Calculated properties

Compound; Symmetry; Theory; Calculated lowest direct band gap minus fundamental band gap from the optimally tuned hybrid [eV]
KCuO; I4/mmm, #139; an optimally tuned hybrid (PBE-based, with a spin-orbit correction); 0.00
PbHfO₄; I4₁/a, #88; an optimally tuned hybrid (PBE-based, with a spin-orbit correction); 0.00
MgZnTi₂O₆; R3, #146; an optimally tuned hybrid (PBE-based, with a spin-orbit correction); 0.07
Li₂Ba₂WO₆; R3̄m, #166; an optimally tuned hybrid (PBE-based, with a spin-orbit correction); 0.09